First-principles data

According to MACE-MPA-0 (machine-learned potential), CoPt$_4$Ni (P4/mmm, No. 123) (+1.5% uniaxial strain along [100]) has a cell volume per atom of 14.3 A^3/atom.
At the HSE06 level, CaTi$_2$Au$_3$ (P4/mmm, No. 123) shows a theoretical bandgap energy of 0.00 eV.
According to WC, Zr$_2$TaC$_2$ (C2/c, No. 15) has a density of states within about 0.2 eV of the Fermi energy of 0.401 states/eV per atom.
According to BEEF-vdW, Hg$_4$Zn$_2$S$_3$Se$_3$ (P3m1, No. 156) (-2.25% biaxial strain in the (0001) plane) has a strain energy per atom of 6.848 meV atom⁻¹ and an average in-plane stress (tensile positive) of -1.769 GPa.
According to r²SCAN, Ti2VAlC2 (P63mc) has an E$_{form}$ of -0.85 eV per atom.
At the r2SCAN+D3(BJ) level, 3R-WSe2 (R3m) shows a D$_{calc}$ of 9.202 g/cm³, a mean nearest-neighbour distance of 2.528 Å, an a of 3.300 Å, a unit-cell parameter c of 19.62 Å and a shortest distance between tungsten and a neighbouring atom of 2.528 Å. In the lab, WSe2 (P63/mmc) shows a density of 9.2 g/cm³.
According to r²SCAN, ordered Ge$_{0.5}$Si$_{0.5}$C (R3m, No. 160) (at 20 GPa) has a relative volume change of -8.556 %.
At the HSE06 level, NbVMn$_2$ (Cmmm, No. 65) shows a density of states within about 0.4 eV of the Fermi energy of 0.234 states/eV per atom.
According to MACE-MPA-0 (machine-learned potential), MgGeN$_2$ (I$\bar{4}$2d, No. 122) (remark: without LO-TO splitting) has a highest phonon wavenumber at q = 0 (without LO–TO splitting) of 699 cm⁻¹.
According to PBEsol, Cs$_3$ScF$_6$ (I4/m, No. 87) has a CBM effective mass of 0.46 mₑ.
At the LDA level, YHBrI (P63mc) (at 3 GPa) (remark: without LO-TO splitting) shows a highest phonon wavenumber at q = 0 (without LO–TO splitting) of 1166 cm⁻¹.
At the PBEsol level, Ca$_3$LaFe$_4$C$_4$ (I4mm, No. 107) (-1.5% biaxial strain in the (100) plane) shows a theoretical bandgap energy of 0.00 eV.
At the PET-MAD-S 1.6 (machine-learned potential) level, Mg$_2$YPd$_3$ (P4/mmm, No. 123) (remark: without LO-TO splitting) shows a highest phonon wavenumber at q = 0 (without LO–TO splitting) of 289 cm⁻¹.
At the HSE03 level, MnFe$_2$Si$_3$ (Cmmm, No. 65) (remark: doubtful) shows a cell volume per atom of 14.0 A^3/atom.
At the PBEsol level, GaAl$_2$P$_3$ (Imm2, No. 44) (+1% biaxial strain in the (001) plane) shows a cell volume per atom of 20.5 A^3/atom.
At the PBEsol level, SrBiBS$_4$ (C2/m, No. 12) (-2.4% biaxial strain in the (100) plane) shows a strain energy per atom of 8.161 meV atom⁻¹ and an average in-plane stress (tensile positive) of -2.605 GPa.
At the r²SCAN level, Sc2AsBi (P63/mmc) (at 1.5 GPa) shows a min. optical phonon freq. at Γ (imag. as negative) of 61.27 cm⁻¹.
According to r²SCAN, La2CoNiO6 (R-3) (+2.4% shear strain between [11-20] and [1-100]) has a highest spin magnetic moment among all atomic sites of 1.470 μ_B, a strain energy per atom of 1.457 meV atom⁻¹ and a tangential stress of 1.731 GPa.
According to r2SCAN+SOC, LaInO$_3$ (P6$_3$/mmc, No. 194) (-3% uniaxial strain along [11-20]) has a theoretical bandgap energy of 2.69 eV.
According to r²SCAN, Gd$_2$Cu$_2$GeSn (P$\bar{6}$m2, No. 187) has a cell volume per atom of 21.0 A^3/atom.
At the SevenNet-l3i5 (machine-learned potential) level, SrPd7 (Fm-3m) shows a speed of sound (longitudinal, polycrystalline) of 4.143 km/s, a transverse sound velocity v$_t$ of the polycrystalline aggregate of 1.796 km/s and a Θ$_D$ (elastic) of 235.0 K.
At the PBEsol level, Zr2Sn (P63/mmc) shows a speed of sound (longitudinal, polycrystalline) of 4.998 km/s, a transverse sound velocity v$_t$ of the polycrystalline aggregate of 2.739 km/s and a Θ$_D$ (elastic) of 327.5 K.
At the r²SCAN level, Ga3P2As (P3m1) (+3% biaxial strain in the (0001) plane, other dimensions held) shows a mean nearest-neighbour distance of 2.405 Å, a minimum first-shell coordination distance d$_{min}$ of As of 2.467 Å and a distance from As to its farthest first-shell neighbor of 2.471 Å.
According to r²SCAN, CsAgMgTe$_2$ (I$\bar{4}$m2, No. 119) (-1.5% uniaxial strain along [100]) (remark: without LO-TO splitting) has a highest phonon wavenumber at q = 0 (without LO–TO splitting) of 250 cm⁻¹.